{"compound": "downeyite (SeO₂)", "method": "r2SCAN+rVV10", "u_rms of Se along c at 298 K [Å]": 0.100, "root-mean-square displacement of selenium perpendicular to the c axis at 298 K [Å]": 0.118, "u_rms of O along c at 298 K [Å]": 0.125, "root-mean-square displacement of oxygen perpendicular to the c axis at 298 K [Å]": 0.143}
{"compound": "β-AgGaO₂", "system": "conduction-band electrons", "method": "HSE06 + spin-orbit coupling", "Seebeck coefficient S at T = 300 K and doping concentration 1e+18 cm⁻³ [uV/K]": -331, "Seebeck coefficient S at T = 300 K and doping concentration 1e+19 cm⁻³ [uV/K]": -151, "Seebeck coefficient S at T = 300 K and doping concentration 1e+20 cm⁻³ [uV/K]": -41}
{"compound": "GaSiO₃", "space_group": "P3̄1m", "method": "DFT (r2SCAN)", "highest longitudinal-optic (LO) polar mode frequency [1/cm]": 942}
{"compound": "Sr₂LaTaN₄", "space_group": "Pmn2₁", "system": "conduction-band electrons", "method": "HSE06 + spin-orbit coupling", "Seebeck coefficient S at T = 300 K and doping concentration 1e+18 cm⁻³ [uV/K]": -512, "Seebeck coefficient S at T = 300 K and doping concentration 1e+19 cm⁻³ [uV/K]": -316, "Seebeck coefficient S at T = 300 K and doping concentration 1e+20 cm⁻³ [uV/K]": -144, "Seebeck coefficient S at T = 300 K and doping concentration 1e+21 cm⁻³ [uV/K]": -39}
{"compound": "La5Sb3Br", "space_group": "P63/mcm", "method": "DFT (r2SCAN)", "highest phonon energy ħω_max [meV]": 22}
{"compound": "SrPdP", "space_group": "P63/mmc", "method": "DFT (r2SCAN)", "u_rms of Sr along c at 298 K [Å]": 0.092, "root-mean-square displacement of strontium perpendicular to the c axis at 298 K [Å]": 0.096, "u_rms of Pd along c at 298 K [Å]": 0.098, "root-mean-square displacement of palladium perpendicular to the c axis at 298 K [Å]": 0.093, "u_rms of P along c at 298 K [Å]": 0.116, "root-mean-square displacement of phosphorus perpendicular to the c axis at 298 K [Å]": 0.090}
{"compound": "3R-WS2", "space_group": "R3m", "method": "HSE06 + spin-orbit coupling", "Seebeck coefficient at zero doping and 900 K with 1/τ(E) ∝ DOS(E) [uV/K]": 504}
{"compound": "Sr4ZrTi3O12", "space_group": "Pmmm", "system": "holes", "method": "HSE06 + spin-orbit coupling", "Seebeck coefficient S at T = 900 K and doping concentration 1e+18 cm⁻³ [uV/K]": 830, "Seebeck coefficient S at T = 900 K and doping concentration 1e+19 cm⁻³ [uV/K]": 632, "Seebeck coefficient S at T = 900 K and doping concentration 1e+20 cm⁻³ [uV/K]": 434, "Seebeck coefficient S at T = 900 K and doping concentration 1e+21 cm⁻³ [uV/K]": 238}
{"compound": "FeNiPt2", "space_group": "P4/mmm", "method": "DFT (PBEsol)", "current-weighted MFP at 300 K [nm]": 37, "spin polarisation of the current towards the majority spin [%]": 84}
{"compound": "WMo₂S₆", "space_group": "P3m1", "method": "r2SCAN+rVV10 and r2SCAN", "hole Fröhlich coupling constant": 0.008, "hole polaron binding energy [meV]": 0.39, "hole polaron effective mass [m0]": 0.82, "average LO phonon energy [meV]": 48}
{"compound": "ScInS₂", "space_group": "R3̄m", "system": "conduction-band electrons", "method": "HSE06 + spin-orbit coupling", "Seebeck coefficient S at T = 600 K and doping concentration 1e+18 cm⁻³ [uV/K]": -635, "Seebeck coefficient S at T = 600 K and doping concentration 1e+19 cm⁻³ [uV/K]": -439, "Seebeck coefficient S at T = 600 K and doping concentration 1e+20 cm⁻³ [uV/K]": -246, "Seebeck coefficient S at T = 600 K and doping concentration 1e+21 cm⁻³ [uV/K]": -89}
{"compound": "SrBi₂B₄O₁₀", "space_group": "P1̄", "system": "conduction-band electrons", "method": "r2SCAN + spin-orbit coupling", "remark": "The electrons are so heavy that they may hop rather than move in bands, which the calculation assumes", "Seebeck coefficient S at T = 300 K and doping concentration 1e+18 cm⁻³ [uV/K]": -686, "Seebeck coefficient S at T = 300 K and doping concentration 1e+19 cm⁻³ [uV/K]": -488, "Seebeck coefficient S at T = 300 K and doping concentration 1e+20 cm⁻³ [uV/K]": -289, "Seebeck coefficient S at T = 300 K and doping concentration 1e+21 cm⁻³ [uV/K]": -89}
{"compound": "PbBAsO5", "space_group": "P31", "method": "DFT (r2SCAN)", "average on-site force constant of Pb [N/m]": 77, "average on-site force constant of B [N/m]": 454, "average on-site force constant of As [N/m]": 781, "average on-site force constant of O [N/m]": 301}
{"compound": "ThSe₃", "space_group": "P2₁/m", "system": "mobile holes (h⁺)", "method": "HSE06 + spin-orbit coupling", "Seebeck coefficient S at T = 600 K and doping concentration 1e+18 cm⁻³ [uV/K]": 741, "Seebeck coefficient S at T = 600 K and doping concentration 1e+19 cm⁻³ [uV/K]": 542, "Seebeck coefficient S at T = 600 K and doping concentration 1e+20 cm⁻³ [uV/K]": 344, "Seebeck coefficient S at T = 600 K and doping concentration 1e+21 cm⁻³ [uV/K]": 150}
{"compound": "Zn₈Se₇S", "space_group": "F4̄3m", "method": "DFT (r2SCAN)", "average static dielectric constant": 9.4, "mean polar optical phonon energy [meV]": 32, "average phonon energy [meV]": 20}
{"compound": "Sr₂Sb₂O₅", "space_group": "Pnma", "system": "at 600 kelvin", "method": "DFT (r2SCAN)", "phonon frequency below which 50% of the heat is carried for a grain size of 100 nm [1/cm]": 47, "phonon frequency below which 90% of the heat is carried for a grain size of 100 nm [1/cm]": 177}
{"compound": "Ti₂Ru₃Sb₂", "space_group": "R3m", "method": "DFT (r2SCAN)", "largest squared electromechanical coupling factor for thickness-shear vibration [%]": 1.9, "max. e31,f (clamped film) [C/m2]": 1.49, "maximum harvesting FOM (e31,f)²/(ε_0ε_r) [GPa]": 5.0}
{"compound": "SrSi7P10", "space_group": "P1", "system": "at 600 K", "method": "DFT (r2SCAN)", "median phonon mean free path for heat conduction [nm]": 2.8, "median group velocity of heat-carrying phonons [km s⁻¹]": 1.9, "τ_median of heat-conducting phonons [ps]": 1.9}
{"compound": "Nd3SbO7", "space_group": "Cmcm", "method": "DFT (r2SCAN)", "average on-site force constant of Nd [N/m]": 209, "average on-site force constant of Sb [N/m]": 553, "average on-site force constant of O [N/m]": 183}
{"compound": "GaAlP₂", "space_group": "R3m", "method": "DFT (r2SCAN)", "highest linear electro-optical (Pockels) coefficient [pm/V]": 1.37, "largest EO figure of merit n³r [pm/V]": 33.0, "max. EO figure of merit n³r/εr (εr parallel to the field) [pm/V]": 3.15}
{"compound": "K₅Hf₂F₁₃", "space_group": "C2/m", "method": "DFT (r2SCAN)", "average on-site force constant of K [N/m]": 52, "average on-site force constant of Hf [N/m]": 491, "average on-site force constant of F [N/m]": 111}
{"compound": "MnFe₂F₆", "space_group": "P4₂/mnm", "system": "at 300 kelvin", "method": "r2SCAN+U", "wavenumber below which vibrational modes carry 50% of the heat current [1/cm]": 73, "wavenumber below which vibrational modes carry 90% of the heat current [1/cm]": 187}
{"compound": "PtAsP", "space_group": "P2₁3", "method": "DFT (r2SCAN)", "remark": "signs depend on the cell's orientation", "r41^el [pm/V]": 0.25}
{"compound": "Cu₃Mg₂SbO₆", "space_group": "R3̄c", "method": "DFT (r2SCAN)", "high-frequency dielectric constant": 4.87, "ionic contribution to the dielectric constant": 2.89, "refractive index": 2.21, "refractive index anisotropy (Δn)": 0.202, "normal-incidence reflectivity from ε∞": 0.142, "electronic contribution to the polarizability [Å³ per formula unit]": 19.1}
{"compound": "RbCdBr₃", "space_group": "Pnma", "system": "at 300 kelvin", "method": "r2SCAN+rVV10", "wavenumber below which vibrational modes carry 50% of the heat current [1/cm]": 27, "wavenumber below which vibrational modes carry 90% of the heat current [1/cm]": 77}
{"compound": "CaMnOS", "space_group": "Cmc2₁", "method": "DFT (r2SCAN)", "remark": "without LO-TO splitting", "top zone-centre optical mode [1/cm]": 543}
{"compound": "Mg₂Nb₂O₇", "space_group": "P1̄", "system": "mobile holes (h⁺)", "method": "r2SCAN + spin-orbit coupling", "Seebeck coefficient S at T = 900 K and doping concentration 1e+18 cm⁻³ [uV/K]": 813, "Seebeck coefficient S at T = 900 K and doping concentration 1e+19 cm⁻³ [uV/K]": 614, "Seebeck coefficient S at T = 900 K and doping concentration 1e+20 cm⁻³ [uV/K]": 416, "Seebeck coefficient S at T = 900 K and doping concentration 1e+21 cm⁻³ [uV/K]": 219}
{"compound": "GaAlO₃", "space_group": "Pna2₁", "method": "DFT (r2SCAN)", "largest longitudinal piezoelectric stress constant [C/m2]": 0.61, "maximum longitudinal piezoelectric coefficient d33* [pC/N]": 3.1, "maximum shear piezoelectric coefficient d [pC/N]": 6.3, "absolute value of the hydrostatic piezoelectric charge coefficient [pC/N]": 0.9, "longitudinal g_max [mV m/N]": 25.8, "max. coupling kt² [%]": 1.0}
{"compound": "CdBe₂Se₃", "space_group": "Fdd2", "method": "DFT (r2SCAN)", "remark": "signs depend on the cell's orientation", "r13^el [pm/V]": 1.14, "r23^el [pm/V]": -1.18, "r42^el [pm/V]": -1.22, "r51^el [pm/V]": 1.19, "r33^el [pm/V]": -0.06}
{"compound": "Cu₂ZnSiTeSe₃", "space_group": "Cm", "system": "conduction-band electrons", "method": "r2SCAN + spin-orbit coupling", "remark": "The undoped crystal's own electrons and holes change the coefficient by 10 μV/K or more up to 10¹⁸ per cm³ at 900 K, and the second set's often at heavier doping and lower temperature too. Those values hang on the gap, and on giving electrons and holes the same relaxation time. r2SCAN usually makes a gap too narrow. HSE06 gives these bands a gap of 1.27 eV", "maximum PF/τ at 300 K with a Seebeck coefficient of at least 100 μV/K in magnitude [×10¹⁰ W/(m K² s)]": 2.9, "maximum PF/τ at 600 K with a Seebeck coefficient of at least 100 μV/K in magnitude [×10¹⁰ W/(m K² s)]": 10, "maximum PF/τ at 900 K with a Seebeck coefficient of at least 100 μV/K in magnitude [×10¹⁰ W/(m K² s)]": 27}
{"compound": "hcp Lu", "method": "DFT (r2SCAN)", "F_vib including zero-point energy at 50 K [meV/atom]": 14, "F_vib including zero-point energy at 100 K [meV/atom]": 6, "F_vib including zero-point energy at 200 K [meV/atom]": -26, "F_vib including zero-point energy at 298 K [meV/atom]": -70, "F_vib including zero-point energy at 600 K [meV/atom]": -251, "F_vib including zero-point energy at 1000 K [meV/atom]": -551}
{"compound": "Ag₃PO₄", "space_group": "C2/c", "method": "DFT (r2SCAN)", "wavenumber of the most intense infrared band [1/cm]": 969, "maximum IR mode intensity [km/mol]": 1021, "sum of IR intensities [km/mol]": 3854, "highest longitudinal-optic (LO) polar mode frequency [1/cm]": 1028}